Calculated properties

[DFT (r2SCAN)] low-density amorphous structure of InGaZnO4 at 5.53 grams per cubic centimetre, O atom (bonded to 2 In and 1 Zn; 3.96 Å from the defect) at interstitial H (charge -1; as H on metal; nearest metals Ga at 1.5 Å, Ga at 2.5 Å, Zn at 2.8 Å, Ga at 3.3 Å and Ga at 3.4 Å) (remark: such values missed their lab check; a learned potential made the glass; usually not the lowest form at this charge; includes a lasting rearrangement of the glass): C_Q(¹⁷O) = 5.11 MHz, electric field gradient asymmetry parameter = 0.29